Simulation summary

Formula; Case; Method; Remark; Energy change on moving the solute from a substitutional site in bulk MoSi2 to the segregation site [eV]
P-for-Mo substitution at the (114)[1-10] symmetric tilt grain boundary in MoSi2 with the C11b structure; X_Mo substitutional at the GB, distance to GB plane 2.2 Å, one X atom per 0.81 nm²; DFT (r2SCAN); not checked against measurements; -2.55